Computed values

At the PET-OMAD-S (machine-learned potential) level, TiTa3N4 in P-6m2 shows a volume of 10.4 Å³/atom.
At the r²SCAN level, IrCuAl2 in P-6m2 shows an electronic DOS in a window of about ±0.2 eV centered on the Fermi energy of 0.521 states/eV per atom, an average electron speed at the Fermi level of 5.190 10⁵ m/s, a directionally averaged bare plasma frequency of 6.667 eV, a Drude plasma frequency for light polarized in the basal plane of 5.832 eV, an ω_p ∥ c of 8.082 eV and a mean ρ_0 × λ over crystal directions of 8.117 10⁻¹⁶ Ω m².
According to HSE, TaIrRhIn in I-4m2 has a computed E_gap of 0.00 eV.
According to GFN1-xTB (tight binding), Al₄PAs₂Sb in P4̄2m has an isotropic shear modulus μ (Hill approximation) of 25.37 GPa, a Hill-averaged Young's modulus of 67.92 GPa, a C11 of 93.34 GPa, a C12 of 57.54 GPa, a C13 of 58.64 GPa and a C33 of 95.37 GPa.
According to r²SCAN, CdZn2SSe2 in Imm2 has a formation enthalpy of -0.83 eV/atom.
At the PET-OMat-S (machine-learned potential) level, MgMnCo2 in P4/mmm shows a volume of 12.6 Å³/atom.
At the optB88-vdW level, Sc2InAlN4 in R3m (remark: doubtful: it includes the strain energy of another functional's geometry) shows a formation enthalpy of -1.34 eV/atom.
According to r2SCAN+D3(BJ), GaBNAs in P6̄m2 (+1% biaxial strain in the (0001) plane) has a volume of 16.4 Å³/atom.
At the AK13 level, RbAlSbH in R3m shows a computed E_g (direct) of 2.639 eV.
At the HSE12s+SOC level, TiW₂C₂ in Immm shows an electronic DOS in a window of about ±0.2 eV centered on the Fermi energy of 0.345 states/eV per atom.
At the DD-RSH-CAM level, KCsLi₂S₂ in P4mm shows a computed E_gap of 4.42 eV.
According to HSEsol, HfZrRu₂Sb₂ in P4̄m2 (remark: without LO-TO splitting) has a maximum zone-center phonon frequency (no LO-TO splitting) of 208 cm-1.
At the r²SCAN level, MgZrIrRh in F4̄3m shows an electrical resistivity at 300 K of 9.4 μΩ-cm.
According to r2SCAN+rVV10, ZrWSe₂Te₂ in P2/m has a computed E_gap of 0.00 eV.
According to HSE, AlLaZnIn₂ in I4mm has a formation enthalpy of -0.45 eV/atom.
According to rVV10, TiSe₃ in Cmcm has a formation enthalpy of -0.78 eV/atom.
According to HSE06+D3, CdI2-type SiS₂ (+0.5% uniaxial strain along [11-20]) has a min. optical phonon freq. at Γ (imag. as negative) of 241.2 cm-1.
At the GGA-PBEsol level, TiGe in Cmcm shows an electronic DOS in a window of about ±0.2 eV centered on the Fermi energy of 0.468 states/eV per atom and an average electron speed at the Fermi level of 2.810 10⁵ m/s.
At the GGA-PBEsol level, Ti₂Sn in I4/mmm (on the lattice of Hf2Sn) shows an electronic DOS in a window of about ±0.2 eV centered on the Fermi energy of 1.317 states/eV per atom and an average electron speed at the Fermi level of 1.726 10⁵ m/s.
At the SevenNet-l3i5 (machine-learned potential) level, TiTaC in R3m shows an isotropic shear modulus μ (Hill approximation) of 59.81 GPa, a Hill-averaged Young's modulus of 159.2 GPa, a C11 of 287.9 GPa, a C12 of 125.3 GPa, a C13 of 97.20 GPa and a C33 of 220.4 GPa.
According to r²SCAN, BeZn₃SeTe₂S in Pmm2 has a computed E_gap of 1.72 eV.
At the DFT-LDA level, NbAs in I41md (+2% biaxial strain in the (110) plane) shows a min. optical phonon freq. at Γ (imag. as negative) of 145.1 cm-1.
According to B3LYP, Zn₂SnGeN₄ in I4̄ has a volume of 12.8 Å³/atom.
According to LAK, Ir3PtAl4 in P4/mmm (remark: doubtful: it includes the strain energy of another functional's geometry) has a formation enthalpy of -1.04 eV/atom.
At the GGA-PBEsol level, GaAl₄N₂As₃ in R3m shows an electronic DOS in a window of about ±0.2 eV centered on the Fermi energy of 0.073 states/eV per atom.
At the optB88-vdW level, Hf₃S₃Se₂Te in P3m1 shows an electronic DOS in a window of about ±0.2 eV centered on the Fermi energy of 0.190 states/eV per atom.
At the GGA-PBEsol level, SrNbIr₂Al in I4̄m2 shows an electronic DOS in a window of about ±0.2 eV centered on the Fermi energy of 0.961 states/eV per atom, an isotropic shear modulus μ (Hill approximation) of 33.40 GPa, a Hill-averaged Young's modulus of 92.74 GPa, a C11 of 160.8 GPa, a C12 of 124.8 GPa and a C13 of 120.2 GPa.
At the TM level, Pb₅SSe₂Te₂ in I4mm shows an electron effective mass m* of 0.28 mₑ.
At the WC level, SrCdSi in P6₃/mmc shows a formation enthalpy of -0.44 eV/atom.
At the r²SCAN level, CuAl₇ in Fmmm shows a volume of 15.3 Å³/atom.
At the SOGGA level, CoPd₃ in P4/mmm (-2% biaxial strain in the (001) plane) (remark: without LO-TO splitting) shows a maximum zone-center phonon frequency (no LO-TO splitting) of 263 cm-1.
According to AM05, Mg2ZnCdTe4 in Pm (+1.2% biaxial strain in the (001) plane) has a volume of 33.7 Å³/atom.